Computed values

amorphous In-Ga oxide (In:Ga = 1:5), O atom (bonded to 1 In and 2 Ga at 1.82 to 2.14 Å) (the higher in coupling of 2 such), defect-free, quenched sample 6
functional: r2SCAN meta-GGA
remark: such values missed their lab check; a learned potential made the glass
¹⁷O quadrupole coupling C_Q (eQV_zz/h): 6.27 MHz
asymmetry parameter η of the electric field gradient tensor: 0.30

layered hexagonal (held flat) AlN with Mg on 12.5% of the cation sites and Zr on 12.5% of the cation sites, with the dopants filling whole columns along c, fully relaxed Al36Mg6Zr6N48 supercell
functional: r2SCAN meta-GGA
remark: not checked against measurements
cell parameter a: 3.371 Å
c lattice parameter: 4.324 Å

the gas-phase reaction Mn(SiH3)(CO)5 → Mn(CO)5 + SiH3
functional: a collision-limit estimate on CCSD(T)//PBE0-D3(BJ)
remark: not checked against measurements; a large T1 diagnostic
log10 k∞ (s⁻¹), upper bound, 200 °C: -11.2
log10 k∞ (s⁻¹), upper bound, 300 °C: -6.0
log10 k∞ (s⁻¹), upper bound, 400 °C: -2.4

a-InZnO (In:Zn = 1:5), O atom (neighbours Zn at 1.92 Å (which has 4 O), Zn at 1.95 Å (3 O), Zn at 2.04 Å (4 O), Zn at 2.08 Å (4 O); 3.32 Å from the defect) at an O vacancy (charge 0; the missing O was bonded to 1 In and 3 Zn; nearest metals Zn at 1.7 Å, In at 1.8 Å, Zn at 2.1 Å, Zn at 2.2 Å and Zn at 3.2 Å)
functional: r2SCAN meta-GGA
remark: such values missed their lab check; a learned potential made the glass; includes a lasting rearrangement of the glass
¹⁷O quadrupole coupling C_Q (eQV_zz/h): 3.66 MHz
asymmetry parameter η of the electric field gradient tensor: 0.10

bare NiAl(110), ordered monolayer of the thiol C11H22S (R-SH → RS* + ½ H2, R = undec-10-enyl), 3.46 molecules per nm², 2 per cell
functional: rev-vdW-DF2
remark: this kind of calculation missed its lab check; such changes were mostly too negative
coating-induced work function change: -0.76 eV

thermal ALD of Mo2N on Mo/N-terminated β-Mo2N(001) from MoH2Cp2, then NH3, then H2, doses: 10 Pa for 2 s then 100 Pa for 10 s then 100 Pa for 10 s, with 5 s purges
functional: a mean-field microkinetic model on r2SCAN+rVV10//rev-vdW-DF2 (worse than guessing on published processes)
remark: this model missed its lab check; the model lacks some of a nitride's states, so a lack of growth may be false; the precursor already loosens a ligand as it lands; the model has no sink for the precursor's carbon, so any that stays limits growth; saturation is unsure, as dense layers rebuild the surface; no growth of Mo2N, with solid C favoured; that may be false, as this functional puts deposition too far uphill
net Mo growth per cycle at 200 °C: 0.0053 atoms/nm²
net N growth per cycle at 200 °C: 0.0053 atoms/nm²
net Mo growth per cycle at 300 °C: 0.14 atoms/nm²
net N growth per cycle at 300 °C: 0.14 atoms/nm²

tungsten carbide (P-6m2), vacancy-mediated migration of platinum, on the W sublattice, in a pair with one W vacancy
functional: RPBE on r2SCAN geometries
remark: the same calculation in r2SCAN missed its lab check
Ea for diffusion at constant cv: 3.06 eV

two hydrogen atoms substituting for one oxygen atom in a low-density amorphous InGaZnO4 model (4.75 g/cm³), mean of the values at the individual sites
functional: HSE06 (relaxed in HSE06) + transition-state theory with r2SCAN prefactors
remark: a learned potential made the glass; not checked against measurements; a larger cell would probably lower r2SCAN's barrier at some sites
log10 of the per-second rate, lowest barrier, for 2 M–H → M–H + hydroxyl at charge 0 and 100 °C: -4.9
log10 of the per-second rate, lowest barrier, for 2 M–H → M–H + hydroxyl at charge 0 and 250 °C: 0.3
log10 of the per-second rate, lowest barrier, for 2 M–H → M–H + hydroxyl at charge 0 and 400 °C: 3.2

(0001)-oriented wurtzite Al0.67Sc0.33N between shorted (111)-oriented platinum electrodes, 8 cation planes thick, ordered alloy with zigzag chains of the rarer cation, fcc Pt strained to fit the film, single domain, with 1/3 O added for each outermost cation at its top interface, polarized toward the top interface
functional: LDA on r2SCAN+rVV10 geometries
remark: not checked against measurements; an interface reacted
internal electric field along the film normal (positive along the polarization): -3.7 MV/cm

beta-silicon nitride, boron–titanium defect pair (B_Si–Ti_Si), energetically preferred configuration in each charge state
functional: DD-r2SCAN
remark: not checked against measurements
defect relaxation volume in charge state -1 at EF = E_VBM: -0.2 Å3
relaxation volume in charge state -1 with the Fermi level at the conduction band minimum: -2.5 Å3
sensitivity of the defect formation energy to biaxial tensile strain in the (001) plane, charge state -1, electron chemical potential at the VBM: 52 meV/%
strain derivative of the defect formation energy for uniaxial stress along [100] (tensile strain positive), charge state -1, EF at the VBM, minimum over defect orientations: -32 meV/%
maximum strain derivative of the defect formation energy over orientations, uniaxial tension along [100], charge state -1, Fermi level at the VBM: 39 meV/%

product-side complex of the vapor-phase ligand exchange GaF3 + Al(N(CH3)2)3 → Ga(N(CH3)2)F2 + Al(N(CH3)2)2F, spin multiplicity 1
functional: ωB97X-D3(BJ)
ΔS(298 K, 1 bar) relative to separated reactants: -186.3 J/(mol K)
Ga–N distance for the extra bond between the two reactants: 1.97 Å
Ga–N Mayer BO (additional inter-reactant bond): 0.69
sum of Hirshfeld charges on the atoms of the first reactant: -0.37 e

In-Ga-Zn oxide (amorphous, 1:2:1 metal atomic ratio), random O atom, free of defects
functional: r2SCAN with half a core hole
remark: such values missed their lab check; a learned potential made the glass
photon energy at which the O K-edge absorption cross-section rises to 0.25 Mb (mean of 64 sites, 1 eV broadening, calibrated on the experimental ZnO peak): 532.26 eV
lowest site-resolved O K-edge NEXAFS onset (64 sites, threshold of 0.25 Mb, spectra broadened by 1 eV and calibrated to the experimental peak of ZnO): 530.89 eV
max E_onset of the O K edge (64 sites, σ_abs = 0.25 Mb, broadening 1 eV, aligned to exp. ZnO peak): 533.45 eV
1σ scatter of the O K-edge XAS onset over 64 sites: 0.53 eV
mean E_onset at the O K edge (6 sites bonded to 2 Ga + 1 Zn, threshold 0.25 Mb, broadening 1 eV, calibrated to expt. ZnO peak): 532.80 eV
O K-edge onset for O bonded to 3 Ga (σ = 0.25 Mb, 1 eV broadening, calibrated to expt. ZnO peak, avg. of 3 sites): 533.06 eV

bare p(2×2) buckled-dimer (100) surface of germanium modified by adding 1.6 bromine atoms per square nanometer, recoil ejection of Br from the surface, momentum imparted along the outward normal to the topmost atom, Br, held to the surface by 1 Br-Ge bond, 1.28 nm² surface cell at 0 K
functional: r2SCAN+rVV10 on r2SCAN geometries
remark: the same calculation in r2SCAN missed its lab check on differences between elements' cohesive energies
neutral Br removal energy at frozen geometry: 3.41 eV

gaseous AlH(OMe), name: hydrido(methoxo)aluminium
functional: binary-encounter-Bethe (BEB) theory on G0W0 levels//ωB97X-D3(BJ)
remark: not checked against measurements
electron collisional ionisation rate coefficient in a Maxwellian plasma with kT_e = 2 eV: 4.4e-16 m³/s
electron collisional ionisation rate coefficient in a Maxwellian plasma with kT_e = 3 eV: 2.8e-15 m³/s
electron collisional ionisation rate coefficient in a Maxwellian plasma with kT_e = 5 eV: 1.5e-14 m³/s
electron collisional ionisation rate coefficient in a Maxwellian plasma with kT_e = 10 eV: 6.7e-14 m³/s

intermediate of the gas-phase ligand exchange Ru(Me-amd)2(CO)2 + BCl3 → Ru(Me-amd)Cl(CO)2 + BCl2N(C(CH3)(NCH3))(CH3), singlet, with both the old and the new bonds; Me-amd: N,N'-dimethylacetamidinate
functional: PW6B95-D3(BJ)//ωB97X-D3(BJ)
remark: not checked against measurements
relative enthalpy at 298 K (vs. separated reactants): -124.6 kJ mol⁻¹

ordered Hf0.5Zr0.5O2 (Pc), magnesium–hydrogen defect pair (Mg_Hf–H_i), μ_tot(q = 0) = 1 μB, μ_tot(q = -1) = 0 μB, q = 0 in a metastable atomic configuration
functional: r2SCAN meta-GGA
remark: one charge is never the lowest (negative U); such values missed their lab check
effective vibrational energy ħΩ of the charge 0 state along the 0/-1 configuration coordinate: 23 meV
lattice relaxation energy in charge state -1, starting from the relaxed structure of charge state 0: 1.50 eV
Huang–Rhys factor on the q = -1 potential energy surface, starting from the q = 0 structure: 44
effective vibrational energy ħΩ of the charge -1 state along the 0/-1 configuration coordinate: 30 meV
emission FWHM at 0 K for electron capture in charge state 0: 0.60 eV

In-Ga-Zn oxide (amorphous, 2:3:1 metal atomic ratio), O atom (bonded to 2 In and 1 Ga; 2.67 Å from the defect) at an O vacancy holding one H (charge +1; as H on metal; the missing O was bonded to 2 Ga and 1 Zn; nearest metals Ga at 1.7 Å, Ga at 1.7 Å, Zn at 2.6 Å, Ga at 3.5 Å and Zn at 3.5 Å)
functional: r2SCAN meta-GGA
remark: such values missed their lab check; a learned potential made the glass; includes a lasting rearrangement of the glass
¹⁷O quadrupole coupling C_Q (eQV_zz/h): 2.54 MHz
asymmetry parameter η of the electric field gradient tensor: 0.09

amorphous In-Ga-Zn oxide (In:Ga:Zn = 2:1:2), Zn atom (bonded to 4 O at 1.96 to 2.12 Å), defect-free, quenched sample 7
functional: r2SCAN meta-GGA
remark: such values missed their lab check; a learned potential made the glass
⁶⁷Zn NMR quadrupolar coupling parameter C_Q: -18.6 MHz
asymmetry parameter η of the electric field gradient tensor: 0.87

N-on-O substitutional defect near the amorphous HfO2/amorphous InGa3Zn2O8 heterointerface, 2.3 Å from interface 1 in a-InGa3Zn2O8, coordinated by 2 Ga and 1 In
functional: HISS
remark: one site in one model; a metastable level in HSE06; includes a wider rearrangement of the stack; not converged with the cell's size; the same calculation in HSE06 missed its lab check
Fermi level above the amorphous InGa3Zn2O8 VBM at which charge states +2 and +1 have equal formation energy: 2.67 eV

rutile GeO2 (P42/mnm), Fe on Ge's site, in its lowest form at each charge
functional: DD-r2SCAN
remark: the supercell may bias an open shell's anisotropy; not checked against measurements
lowest principal value of the force dipole tensor at defect charge q = 0 (positive when it dilates the crystal): -3.1 eV
intermediate principal elastic dipole component, charge 0 (sign convention: positive = expansive): -2.5 eV
elastic dipole tensor, max. principal value (q = 0, > 0 for expansion): -0.9 eV

decomposition of surface-bound H2 to 2 surface-bound hydrogen atoms on Ir(111) already carrying 5.8 I per nm², supercell area of 1.03 nm²
functional: r2SCAN+rVV10//rev-vdW-DF2
remark: the same calculation in rev-vdW-DF2 missed its lab check on clean surfaces' barriers; no saddle, as the path falls straight to the products; the top lies below the separated reactants or products
height of the proposed path's energy maximum above the individually adsorbed products: 0.86 eV
peak energy of the proposed reaction pathway with respect to the gaseous reactant: -0.34 eV

an O vacancy with added Cl near the interface of amorphous HfO2 on amorphous SiO2, 1.2 Å into the amorphous HfO2 from interface 1
functional: HISS
remark: one site in one model; a metastable level in HSE06; the glass itself may hold the carrier; includes a wider rearrangement of the stack; the same calculation in HSE06 missed its lab check
Fermi level above the amorphous HfO2 VBM at which charge states +1 and 0 have equal formation energy: 5.61 eV

CoAl (Pm-3m), interstitial P, most stable site, P taken from P2 gas
functional: PBEsol on rescaled r2SCAN geometries
remark: not checked against measurements; run without spin, though r2SCAN would give the crystal moments; the small cell strains the interstitial, raising its energy
heat of solution without zero-point correction: 4.32 eV
dissolution energy with r2SCAN zero-point correction: 4.38 eV

a-Si4O5N2, reaction Si-N + HCl → Si-Cl + H-N of one molecule with one Si-N bond, attack at Si bearing 1 O and 3 N, one 1.71 Å bond chosen as representative, leaving N attached to 3 Si with its other bonds 113° and 119° from it
functional: transition-state theory on r2SCAN+rVV10
remark: not checked against measurements; a learned potential made the glass; the highest of 2 saddles; the attacked bond doesn't fully break; no tunnelling or back reaction
log10 of the attempt frequency in s⁻¹ at 25 °C, including the zero-point energy factor: 13.3
log10 of the rate constant in s⁻¹ from the pre-reaction complex at 400 °C: 3.3
lg r at 400 °C (reaction frequency r per bond in s⁻¹, gas uptake equilibrated at 1 bar): -5.0
log10 of the attempt frequency in s⁻¹ at 400 °C, including the zero-point energy factor: 12.9
log10 of the rate constant in s⁻¹ from the pre-reaction complex at 900 °C: 7.3
lg r at 900 °C (reaction frequency r per bond in s⁻¹, gas uptake equilibrated at 1 bar): -0.5

SiO2 glass of ordinary density modelled by the bond-switching method, one NO molecule, at one cell's bottleneck, in a ring of 7 Si and 7 O atoms, centred 2.37 Å from the nearest atom of the undisturbed glass, closest contact N to O 2.50 Å, at the transition state
functional: r2SCAN+rVV10
remark: the glass is a bond-switching model; the search can miss sites where the gas takes an electron or reacts; one of the path's saddles is unconfirmed, so the barrier may be too low
highest harmonic vibrational wavenumber of the guest in the rigid glass: 1960 cm-1
rigid-host harmonic frequency ω of guest mode 2 (in descending order of frequency): 240 cm-1
rigid-host harmonic frequency ω of guest mode 3 (in descending order of frequency): 230 cm-1
4th highest harmonic eigenfrequency of the guest with the glass immobilised: 190 cm-1
5th highest harmonic eigenfrequency of the guest with the glass immobilised: 160 cm-1

amorphous In-Ga-Zn oxide (In:Ga:Zn = 1:3:2), O atom (bonded to 1 Ga and 2 Zn; 2.54 Å from the defect) at an O vacancy with one H 2.2 Å away (charge -1; as H on metal; the missing O was bonded to 3 Ga; the metals nearest to the vacant site are Ga at 1.6 Å, Ga at 1.6 Å, Ga at 2.5 Å, Ga at 3.2 Å and Ga at 3.3 Å)
functional: HSE06 on r2SCAN geometries
remark: such values missed their lab check; a learned potential made the glass; metals trap two of the electrons, and in HSE06 such forms are almost never as stable as charge +1; the sign means little, as η is near 1
¹⁷O quadrupole coupling C_Q (eQV_zz/h): 4.56 MHz

reaction AlH(hfac)* → AlH* + hfac* on Al/Cu-terminated θ-CuAl2(101), hfac: hexafluoroacetylacetonate
functional: harmonic transition-state theory on r2SCAN+rVV10//rev-vdW-DF2
remark: the same calculation in rev-vdW-DF2 missed its lab check on barriers; the surface itself rearranges; the saddle has no imaginary mode on a rigid slab
log10 of the backward rate constant in site⁻¹ s⁻¹ at 300 °C and unit coverages: 7.8

AlSb (F-43m), interstitial Mn
functional: r2SCAN+rVV10 with HSE06 band edges
remark: a lower state may be missing; a further charge may be stable
highest thermodynamically stable charge state: 2 e

B at the fcc Cu Σ27(115)[1-10] symmetric tilt grain boundary, 1.00 nm² per solute atom
functional: RPBE
remark: only its sign in r2SCAN was checked against measurements
free-surface minus interface segregation energy per solute atom (Rice-Wang, negative = embrittling), with the most stable site on either fracture surface: 0.04 eV

clean titanium (0001) surface, ordered monolayer of the thiol C12H26S (R-SH → RS* + ½ H2, R = dodecyl), 5.39 molecules/nm², 2 per cell
functional: r2SCAN+rVV10 on rev-vdW-DF2 geometries
remark: not checked against measurements; r2SCAN+rVV10's magnetism here may be an artefact; without spin, though the layer may be magnetic
energy change per molecule on reaction of the gas with the uncoated surface (negative if energy is released): -3.98 eV

the reaction N2H4* → 2 NH2* on Ru(0001) precovered with 2.9 tmm per nm², 1.02 nm² cell, tmm: trimethylenemethane
functional: harmonic transition-state theory on RPBE//rev-vdW-DF2
remark: the reactant is unbound in this method, so this means little
log10(kf/s⁻¹) at 200 °C: 9.5
log10(kf/s⁻¹) at 300 °C: 10.2
log10(kf/s⁻¹) at 400 °C: 10.7

a Si dangling bond (backed by three N) with P in place of the Si near the interface of SiO2 on Si3N4 (model 2), 2.3 Å into the amorphous Si3N4 from interface 1
functional: HISS
remark: one site in one model; a metastable level in HSE06; its depth differs with its charge; the same calculation in HSE06 missed its lab check
Fermi level above the amorphous Si3N4 VBM at which charge states 0 and -1 have equal formation energy: 4.05 eV